[HSE06] rhombohedral NaAg₂GaCl₆ (sodium silver gallium chloride) (R3), lattice parameters set to NaAg₂InCl₆ values: theoretical lowest direct band-gap energy E_dir = 3.280 eV
[HSEsol] Ac2O3 (P-3m1), -3% biaxial strain in the (0001) plane, other dimensions held: theoretical lowest direct band-gap energy E_dir = 5.153 eV
[HSE06] C5FeS5 (C2/c): theoretical lowest direct band-gap energy E_dir = 2.914 eV, hole effective mass (harmonic mean over directions) = 2.006 m0
[vdW-DF-C09] Pb7Se3Te4 (R-3m), R-3m order with 29% unlike pairs: theoretical lowest direct band-gap energy E_dir = 0.667 eV
[r2SCANh] In7Te10 (R32), -0.75% biaxial strain in the (0001) plane: theoretical lowest direct band-gap energy E_dir = 1.907 eV
[optB88-vdW] monoclinic C₆H₇N₃O₃ (P2₁/c), biaxial ε∥ = -0.8%, (001) plane: theoretical lowest direct band-gap energy E_dir = 3.115 eV
[HSE06@PBE] tetragonal AgGaS₂ (silver gallium sulfide) (I4̄2d), lattice parameters set to AgGaSe₂ values: theoretical lowest direct band-gap energy E_dir = 1.805 eV; vs expt.: unstrained AgGaS2 (I-42d): band gap 2.64 eV (300 K, direct, absorption)
[r2SCANh] orthorhombic SnI₃Br (Pmn2₁): theoretical lowest direct band-gap energy E_dir = 2.857 eV
[HSE06] ilmenite LiNbO₃, ε = +2.25% along [11̄00], all other strain components zero: theoretical lowest direct band-gap energy E_dir = 5.525 eV, E_strained − E_unstrained = 3.527 meV per atom, tension-positive uniaxial stress = 4.931 GPa; vs expt.: unstrained LiNbO3 (R3c): smallest direct gap 3.8 eV (single crystal, optical absorption)
[r²SCAN] monoclinic MgMnO₂ (magnesium manganese oxide) (P2₁/m), [100]–[010] shear strain: +0.75%: theoretical lowest direct band-gap energy E_dir = 2.417 eV
[r²SCAN] rhombohedral BaGa₂GeO₆ (R3̄): theoretical lowest direct band-gap energy E_dir = 4.280 eV
[HSE06] monoclinic KHCl₂ (P2₁/m), lattice parameters set to TlHCl₂ values: theoretical lowest direct band-gap energy E_dir = 6.688 eV